Computed values

r2SCAN+rVV10 predicts that a surface O atom (bonded to Si, and to Si of the adsorbate; 0.3 Å below the adsorbate-free surface's top heavy atom) beside the adsorbed product of the step O-SiMe3* + SiH2Cl2 → O-SiH2Cl* + SiMe3Cl (earlier: SiMe3(NMe2) binds at O-H and loses NMe2 as HNMe2) on silanol-terminated SiO2 (α-cristobalite, (101) face) with 4.9 single ≡Si–OH sites per nm² (areal coverage of 0.61 per square nanometer) (remark: the product may have lower forms) has a bond length O-Si of 1.61 Å and a bond length O-Si (to the adsorbate) of 1.61 Å.
RPBE at r2SCAN's lattice gives interstitial O next to interstitial O in β-Si3N4 (P63/m) (charge 0, C1 symmetry) (remark: further local modes may be missing) a bond length O-Si (the 2nd shortest at the defect) of 1.616 Å, a bond length O-Si (the shortest at the defect) of 1.594 Å and a bond length N-N (at the defect) of 1.256 Å.